1. Pb4SSe3 [Pmmm]: r2SCAN+SOC V/N 29 A^3/atom
2. AuLiLu2O2Te2 [P-4m2]: LDA V/N 18 A^3/atom
3. Cu2HgSiSe4 [I-42m]: PET-MAD-S 1.6 (machine-learned potential) V/N 23 A^3/atom
4. Hf2Si2SeS [P4mm]: PBEsol V/N 17 A^3/atom
5. Al4As3P [P3m1]: BEEF-vdW V/N 23 A^3/atom
6. CGe [P-6m2], biaxially strained by -2% in the (0001) plane: CHGNet 0.3.0 (machine-learned potential) V/N 12 A^3/atom
7. BaF6Ni [R-3m], uniaxial strain ∥ [1-100]: -1%: optB88-vdW V/N 14 A^3/atom
8. Cd2HgMgSSe3 [Pm]: optB88-vdW V/N 28 A^3/atom